Calculated properties

With SevenNet-l3i5 (machine-learned potential), we obtain for the barium titanium tin oxide Ba2TiSnO6 in P4/mmm (-3% (001) biaxial strain) an energy relative to the unstrained cell of 25.98 meV/atom and a mean in-plane stress, positive in tension of -10.56 GPa.

With PET-OMat-S (machine-learned potential), we obtain for layered perovskite SRO214 in I4/mmm (ε_[100] = -2%, uniaxial) an energy relative to the unstrained cell of 3.014 meV/atom and a uniaxial stress, positive in tension of -3.477 GPa.

Calculations on Ag3Cu3Sn2 in Pmm2 (+1.5% biaxial strain in the (001) plane) with DFT-PBEsol (remark: doubtful) yield an energy relative to the unstrained cell of 2.081 meV/atom.

With DFT-PBE, we obtain for the Mg-Pb compound MgPb in P4/mmm ((001) biaxial strain, ε_∥ = +3.6%, ε_⊥ = 0) (remark: doubtful) an energy relative to the unstrained cell of 17.52 meV/atom.

With PET-OMat-S (machine-learned potential), we obtain for the cerium silver copper germanide CeAgCuGe2 in I-4m2 (+0.5% (001) biaxial strain) an energy relative to the unstrained cell of 0.353 meV/atom and a mean in-plane stress, positive in tension of 0.597 GPa.

Calculations on trilithium nitride in P6/mmm (+1% (0001) biaxial strain) with DFT-PBE yield an energy relative to the unstrained cell of 1.017 meV/atom and a mean in-plane stress, positive in tension of 1.446 GPa.

With rev-vdW-DF2, we obtain for Hf2SSe3 in P3m1 (-2% (0001) biaxial strain) an energy relative to the unstrained cell of 9.462 meV/atom and a mean in-plane stress, positive in tension of -3.212 GPa.

Calculations on the mercury cadmium sulfide HgCdS2 in P6_3mc (+1.5% [0001]/[11-20] shear strain) with DFT-PBEsol yield an energy relative to the unstrained cell of 0.238 meV/atom and a shear stress of 0.206 GPa.

With DFT-PBEsol, we obtain for silicon(IV) oxide in Pna2_1 (ε_[001] = +0.8%, uniaxial) an energy relative to the unstrained cell of 0.172 meV/atom and a uniaxial stress, positive in tension of 0.486 GPa.

Calculations on a sheet of MoSSe (+2% biaxial strain in its plane) with DFT-PBE yield an energy relative to the unstrained cell of 11.11 meV/atom and a mean in-plane stress, positive in tension of 2.799 N/m.

Calculations on Zn2Cd2Se3Te in Pmm2 (+1.2% [001]/[010] shear strain) with Stillinger-Weber (force field) yield an energy relative to the unstrained cell of 0.412 meV/atom and a shear stress of 0.415 GPa.

With PET-MAD-S 1.6 (machine-learned potential), we obtain for B8N7P in Cm (ε_[100] = -1.6%, uniaxial) an energy relative to the unstrained cell of 4.272 meV/atom and a uniaxial stress, positive in tension of -13.27 GPa.

Calculations on the cadmium mercury telluride CdHg5Te6 in P31m (+1.5% [1-100]/[0001] shear strain) with MACE-MPA-0 (machine-learned potential) yield an energy relative to the unstrained cell of 0.289 meV/atom and a shear stress of 0.167 GPa.

Calculations on the Pt-Zn-Sn compound Pt6ZnSn in P4/mmm (ε_[001] = -1.2%, uniaxial) with PET-OMat-S (machine-learned potential) yield an energy relative to the unstrained cell of 0.679 meV/atom and a uniaxial stress, positive in tension of -1.113 GPa.

Calculations on stannite GaZn2CuS4 (ε_[001] = +1.5%, uniaxial) with DFT-PBEsol yield an energy relative to the unstrained cell of 0.797 meV/atom and a uniaxial stress, positive in tension of 0.944 GPa.

With PET-MAD-S 1.6 (machine-learned potential), we obtain for Zr2CSn MAX phase (ε_[11-20] = -0.8%, uniaxial) an energy relative to the unstrained cell of 0.722 meV/atom and a uniaxial stress, positive in tension of -1.563 GPa.

Calculations on the scandium gallium aluminum nitride ScGaAlN3 in I4mm (ε_[110] = -1.5%, uniaxial) with MACE-MPA-0 (machine-learned potential) yield an energy relative to the unstrained cell of 1.521 meV/atom and a uniaxial stress, positive in tension of -3.222 GPa.

With MACE-MPA-0 (machine-learned potential), we obtain for the Co-Pd compound Co5Pd3 in P-6m2 (+1% strain along the [0001] axis, no transverse cell relaxation) an energy relative to the unstrained cell of 1.164 meV/atom and a uniaxial stress, positive in tension of 2.865 GPa.

Calculations on Pt2AgCu5 in Cmmm (+1.5% biaxial strain in the (010) plane) with DFT-PBEsol yield an energy relative to the unstrained cell of 2.454 meV/atom and a mean in-plane stress, positive in tension of 2.173 GPa.

Calculations on a sheet of GaSe (-1.5% uniaxial strain in its plane, at right angles to a shortest lattice vector) with DFT-PBE yield an energy relative to the unstrained cell of 1.487 meV/atom and a uniaxial stress, positive in tension of -1.017 N/m.

With PET-OMat-S (machine-learned potential), we obtain for Na2TaNbO6 in P4/mmm (-4.5% uniaxial strain along [100], other dimensions held) an energy relative to the unstrained cell of 39.17 meV/atom and a uniaxial stress, positive in tension of -23.67 GPa.

Calculations on In2GaPAs2 in Imm2 (+1.5% biaxial strain in the (100) plane) with vdW-DF-C09 yield an energy relative to the unstrained cell of 4.350 meV/atom and a mean in-plane stress, positive in tension of 1.790 GPa.

Calculations on Ga3InSe3S in P3m1 ((0001) biaxial strain, ε_∥ = -2.4%, ε_⊥ = 0) with SevenNet-l3i5+D3(BJ) (machine-learned potential) yield an energy relative to the unstrained cell of 10.28 meV/atom and a mean in-plane stress, positive in tension of -2.872 GPa.

With SevenNet-0 (machine-learned potential), we obtain for In4PAsSb2 in R3m ((0001) biaxial strain, ε_∥ = +2%, ε_⊥ = 0) an energy relative to the unstrained cell of 6.570 meV/atom and a mean in-plane stress, positive in tension of 1.578 GPa.